{"formula": "trigonal VZr4S6Se4", "sg": "No. 156", "xc": "rVV10", "density [g cm⁻³]": 4.396, "average nearest-neighbor distance ⟨dNN⟩ [Å]": 2.597, "a-axis lattice constant [Å]": 3.690, "c lattice constant [Å]": 29.60, "mean bond length between the Zr site and its 6 nearest neighbours [Å]": 2.628}